DFT results

| Compound | Space group | System | Functional | Remark | Result |
|---|---|---|---|---|---|
| monoclinic Cd2Si2PSbAs2 | C2 | - | r2SCAN0 | - | calculated minimum direct energy gap 2.134 eV |
| orthorhombic NaSrZnAs | Imm2 | - | PET-OMat-S (machine-learned potential) | - | average volume per atom 25.8 Å^3/atom |
| BeHgSi2P4 | I-4 | - | LDA | doubtful: it includes the strain energy of another functional's geometry | ΔHf -0.23 eV atom⁻¹ |
| tetragonal Ba4Ge3O10 | I4/mmm | +1.5% [110] uniaxial strain, lateral dimensions fixed | r²SCAN | - | strain energy 2.606 meV atom⁻¹; longitudinal stress in uniaxial tension (+) or compression (−) 4.148 GPa |
| tetragonal HfScIn | P4/nmm | - | GGA-PBEsol | - | calculated energy gap 0.00 eV |
| tetragonal BeCdSe2 | P-4m2 | (001) in-plane biaxial strain of -0.5% | WC | - | average volume per atom 21.9 Å^3/atom |
| rhombohedral Ca2LaTaO6 | R-3 | - | B3LYP | - | incompressibility 129 GPa |
| TiIrCoAl | F-43m | - | PBEsol+SOC | doubtful: the average over energy may be far from the value at the Fermi level itself, and can even change the other way | density of states N(E) averaged over approximately EF ± 0.2 eV 0.390 states/eV per atom |
| rhombohedral BaSc2HfO6 | R3 | - | GGA-PBEsol | doubtful | orientationally averaged effective hole mass (harmonic average) 3.104 m₀ |
| tetragonal Nb3In | P4/mmm | - | r2SCAN+SOC | - | density of states N(E) averaged over approximately EF ± 0.2 eV 0.599 states/eV per atom |
| triclinic YSc5WO12 | P1 | (001) in-plane biaxial strain of -2% | DD-r2SCANH | - | calculated minimum direct energy gap 5.443 eV |
| orthorhombic Hf2PdSi2 | Immm | external pressure of 3 GPa | r²SCAN | without LO-TO splitting | highest-frequency Γ mode without LO–TO splitting 475 cm-1 |
| rhombohedral SnZrCl6 | R-3 | - | HSEsol | - | calculated energy gap 3.04 eV |
| fluorite-type magnesium hydride | - | - | r²SCAN | - | density of states N(E) averaged over approximately EF ± 0.2 eV 0.058 states/eV per atom; energy relative to the rutile phase 113.2 meV atom⁻¹ |
| rhombohedral YIr2Zn | R3m | - | GGA-PBEsol | - | density of states N(E) averaged over approximately EF ± 0.2 eV 0.674 states/eV per atom; mean carrier speed at the Fermi energy 3.165 10⁵ m/s; Hill shear modulus 48.82 GPa; Young's modulus E in the Hill approximation 129.8 GPa; single-crystal elastic constant C11 286.7 GPa; single-crystal elastic constant C12 182.6 GPa |
| monoclinic Al2Te5 | Cc | at the lattice parameters of In2Te5 | rVV10 | - | lowest zone-centre optic mode frequency (negative when imaginary) 15.61 cm-1 |
| monoclinic MgPbSn4Se3S3 | P2/m | - | ωB97X | doubtful: it includes the strain energy of another functional's geometry | energy of mixing ΔE_mix (reference states: MgPbSn4Se6 and MgPbSn4S6, both in space group P2/m) 4.752 meV atom⁻¹ |
| tetragonal HfIn2 | P4/mmm | - | HSE | - | calculated energy gap 0.00 eV |
| trigonal Ga3AlN3As | P3m1 | - | LDA | - | ΔHf -0.53 eV atom⁻¹ |
| tetragonal Nb2RuNi | P4/mmm | - | HSE | - | ΔHf -0.18 eV atom⁻¹ |
| tetragonal MgBe2HgTe4 | P-42m | - | MACE-MPA-0 (machine-learned potential) | - | ΔHf -0.39 eV atom⁻¹ |
| tetragonal Sc2ZrIn | P4/mmm | (001) in-plane biaxial strain of +1% | r2SCAN+D3(BJ)-ATM | - | density of states N(E) averaged over approximately EF ± 0.2 eV 0.856 states/eV per atom; mean carrier speed at the Fermi energy 3.354 10⁵ m/s; strain energy 0.838 meV atom⁻¹; average in-plane normal stress (+ tensile, − compressive) 0.655 GPa |
| chalcopyrite AgInS2 | I-42d | +1% uniaxial strain along [100] | HISS | - | lowest zone-centre optic mode frequency (negative when imaginary) 42.04 cm-1 |
| monoclinic TiSnS3Se | Cm | - | optB88-vdW | - | density of states N(E) averaged over approximately EF ± 0.2 eV 0.221 states/eV per atom |